First-principles data

- trigonal Cu₇Ag₂ (P3̄1m, No. 162): PET-OMat-S (machine-learned potential) volume 13 Å³ per atom
- rhombohedral SnAg₃Y₃Se₈ (R3̄m, No. 166): hybrid DFT (HSE06) calculated widest gap near the Fermi level 0.698 eV, calculated gap between filled and empty levels 0.478 eV
- trigonal Cu₂YAs₂(112̄0) surface (P3̄m1, No. 164), t_film = 6.0 Å: N12 density of states within about 0.2 eV of the Fermi level 0.663 states/eV per atom
- L12 TiCo3 (Pm-3m), As substituting for Co, 1 in 24: DFT (PBEsol) (remark: doubtful) density of states within about 0.4 eV of the Fermi level 1.241 states/eV per atom, spin polarisation near the Fermi level -10.09 %, net spin moment of the cell 3.321 μB, largest spin moment on one atom 0.317 μB
- cubic NdN(110) surface (Fm3̄m, No. 225), t_film = 5.3 Å: DFT (PBEsol) surface energy 1.6 J/m²
- monoclinic Mn₃Co₂O₈ (C2/m, No. 12), neutral Mn antisite on the Co site, 26-atom supercell, referenced to the pure elements: DFT (r2SCAN) formation energy -1.7 eV
- tetragonal Sn₄CuTi (P4/mcc, No. 124): optPBE-vdW (remark: doubtful: it includes the strain energy of another functional's geometry) formation energy 0.0 eV per atom
- zircon-type VScO₄ (I4₁/amd, No. 141), W at the Sc position, substitution level 1/6: DFT (PBEsol) (remark: doubtful: the cell isn't fully relaxed) substitution energy 6.3 eV
- KFeTi2O6 (C2/c), S substituting for O (site 3 of 3), 1 in 24: LDA+U (remark: not the ground state) net spin moment of the cell 20 μB, largest spin moment on one atom 4.086 μB
- tetragonal Cu₅Ni₂Pt (I4/mmm, No. 139): EAM (force field) volume 12 Å³ per atom
- Zr3Pd4Sb2As2 (I-42m): DFT (r2SCAN) volume 22 Å³ per atom
- tetragonal NiNb₈(110) surface (I4/mmm, No. 139), t_film = 6.8 Å: DFT (PBEsol) surface energy 2.6 J/m²
- triclinic AgV₂O₆ (P1̄, No. 2): DFT (PBEsol) shear modulus (Hill average) 25.15 GPa, Young's modulus (Hill average) 61.54 GPa, largest spin moment on one atom 0.421 μB, Poisson's ratio (Hill average) 0.224, longitudinal speed of sound in a polycrystal 4.094 km/s, transverse speed of sound in a polycrystal 2.443 km/s
- orthorhombic perovskite CoNaF₃(100) surface, t_film = 5.6 Å: HSEsol (remark: not the ground state) net magnetic moment 0.6 μB per atom
- monoclinic InSe₂ (C2/m, No. 12), two-dimensional crystal, 3-layer stack: HSE06+D3 cleavage energy 0.3 J/m²
- rhombohedral ZrV₂MnO₆ (R3, No. 146), Cd at the vanadium position (site 1 of 2), substitution level 1/8: AM05 net spin moment of the cell 7 μB, largest spin moment on one atom 4.401 μB
- triclinic MoTiW₂Te₈ (P1, No. 1), neutral missing Te atom (site 3 of 4), 24-atom supercell, referenced to the pure elements: DFT (r2SCAN) (remark: doubtful: it includes the strain energy of another functional's geometry) formation energy 3.0 eV
- monoclinic Zn₂Hg₂Cd₃S₇ (Cm, No. 8), Bi at the Hg position (site 1 of 2), substitution level 1/6: hybrid DFT (HSE06) (remark: doubtful: it includes the strain energy of another functional's geometry) substitution energy 1.5 eV
- monoclinic AuSrBa₄(010) surface (P2₁/m, No. 11), t_film = 12.5 Å: MS0 (remark: doubtful: it includes the strain energy of another functional's geometry) surface energy 0.3 J/m²
- monoclinic AlCu₂Eu (C2/m, No. 12): DFT (r2SCAN) bulk modulus 61 GPa
- PbFCl-type CaHCl (P4/nmm), O substituting for Cl, 1 in 16: optPBE-vdW net spin moment of the cell 0.998 μB, largest spin moment on one atom 0.614 μB
- rhombohedral Ag₃Sc₂Mg₂(0001) surface (R3̄m, No. 166), t_film = 21.3 Å: r²SCAN+SOC surface energy 0.8 J/m²
- α-MgCl2 (R-3m): PET-OMat-S+D3(BJ) (machine-learned potential) formation energy -2.2 eV per atom [experimental value: formation enthalpy = -641.83 kJ/mol (298 K)]
- orthorhombic NiPt₂Ta(100) surface (Pmmn, No. 59), t_film = 4.4 Å: DFT (r2SCAN) surface energy 2.2 J/m²
- tetragonal Ir₄TaMg₃ (P4/mmm, No. 123), Fe at the Ir position, substitution level 1/16: PET-OMat-S (machine-learned potential) substitution energy 1.6 eV
- monoclinic ordered AgAlS₀.₅Se₁.₅ (C2, No. 5), P at the S position, substitution level 1/4: PET-OMat-S (machine-learned potential) substitution energy 1.5 eV
- tetragonal Al₂Hf₃(100) surface (P4₂/mnm, No. 136), t_film = 7.5 Å: DFT (PBEsol) work function 3.8 eV
- orthorhombic NbSrO₃(100) surface (Pnma, No. 62), t_film = 11.3 Å: hybrid DFT (HSE06) work function 2.7 eV
- hexagonal AmCl₃(0001) surface (P6₃/m, No. 176), t_film = 4.1 Å: DFT (r2SCAN) ionization potential 6.5 eV
- InSb-IV (Cmcm, No. 63): r²SCAN+rVV10 density of states within about 0.4 eV of the Fermi level 0.328 states/eV per atom
- trigonal Ga₂Fe₆B (P31m, No. 157), Ge at the Ga position, substitution level 1/6: PBEsol+DMFT largest lasting moment of a d shell in the paramagnet 1.838 μB, largest instantaneous moment of a d shell 2.335 μB
- hexagonal TiO (P6̄2m, No. 189), Fe at the Ti position (6-fold site), substitution level 1/18: DFT (r2SCAN) lattice constant a 4.982 Å, lattice constant c 2.869 Å, mean distance from the doped site to its 6 nearest neighbours 2.136 Å, change in volume per atom 0.194 %